Simulation summary

cubic Zn2TlKF6 (Fm-3m) was studied in HSE06 (remark: doubtful: it includes the strain energy of another functional's geometry), where its mixing energy relative to KZnF3 and TlZnF3 in the Pm-3m structure equals 1.044 meV/atom.